Calculated properties

compound  symmetry  case  method  result
HfRuB2  Pnma  (111) surface  r2SCAN meta-GGA  surface energy per unit area 2.77 J m⁻²
Zr2Nb3Re  R-3m  -  r2SCAN meta-GGA  bulk modulus B 170 GPa
Ca2In  Pnma  (210) facet  GGA-PBEsol  vacuum work function 3.12 eV
Ca2PI  R-3m  (10-14) surface  r2SCAN meta-GGA  surface energy per unit area 0.44 J m⁻²
Pt4Cu3Sn  I4/mmm  -  r2SCAN meta-GGA  mass density 15.57 g/cm3; E_compound − E_competing phases 20 meV/atom; crystal binding energy relative to isolated atoms 4.99 eV/atom; density of states at the Fermi energy 0.34 per eV per atom
Sr8Ca15MgSb16  Cm  -  HSEsol  calculated band gap 1.61 eV
Sr5Sn2P6  Pbam  -  HSE06 hybrid DFT  calculated minimum direct energy gap 1.05 eV
Zn2GeTe4  I-4  -  r2SCAN+rVV10  formation energy -0.31 eV/atom